DFT (r2SCAN) gives Y₂Ti₆N (P3̄m1) (pressurized to 1.5 GPa) a V/N of 18.6 A^3/atom. LAK predicts that NaCl-type barium oxide has a V/N of 22.0 A^3/atom. rVV10 gives C13H10N4Se5 (C2) an enthalpy of formation of 0.11 eV per atom. r2SCAN+rVV10 predicts that In₂MgSiO₆ (R3̄) (same cell size and shape as MgY₂SiO₆) has an average electron effective mass of 0.30 mₑ. DFT (PBEsol) gives Zn2Al (Immm) a θD from elastic constants of 248.7 K. hybrid DFT (HSE06) predicts that Sc₂SbPO₆ (R3m) (remark: doubtful) has a direction-averaged hole mass mh (harmonic mean) of 5.192 mₑ. DFT (LDA) gives LaAu4Ga3 (P4/mmm) a density of states N(E) averaged over approximately EF ± 0.2 eV of 0.488 states/eV per atom. DFT (r2SCAN) gives Nb2WSi3C6 (P3m1) a V/N of 12.1 A^3/atom. OFR2 predicts that Sc4CoCu2Ga (R-3m) has a density of states N(E) averaged over approximately EF ± 0.2 eV of 0.622 states/eV per atom. DFT (PBEsol) predicts that AlLiCu₄ (C2/m) (remark: without LO-TO splitting) has a highest-frequency Γ mode without LO–TO splitting of 509 cm⁻¹. B1WC gives NaNbS2 (P-6m2) (-1% biaxial strain in the (0001) plane) a theoretical direct band gap of 2.243 eV. PET-OMat-S (machine-learned potential) predicts that Pd₂Yb (Fd3̄m) has a bulk modulus B0 of 120 GPa.